DFT results

At the optB88-vdW//rev-vdW-DF2 level, Al(CH3)Cl adsorbed on Ru(0001) (remark: the same calculation in rev-vdW-DF2 missed its lab check; some starts fell apart, so it may be short-lived) shows a ΔE_form (ref. Al(s), CH4(g), HCl(g), H2(g)) of -2.51 eV.